At the r2SCAN meta-GGA level, the (110) facet of rubidium copper trichloride (space group C2/c, #15) (top layer RbCl, then Rb, from the bulk band edges) shows a CBM depth below vacuum of 4.75 eV.